Computed values

## wurtzite ZnO(10-10) fluorinated to 11.9 F/nm², surface F atom (bonded to 3 Zn; 1.2 Å below the adsorbate-free surface's top heavy atom; one of 2 alike) beside reacted HBr (split into Br (on Zn) and H (on O)), 0.75 nm⁻² coverage
r2SCAN+rVV10 results
remark: the surface is metastable, as it has a lower form; other products may be lower
smallest bond length d(F–Zn): 1.99 angstrom
longest F–Zn bond: 2.18 angstrom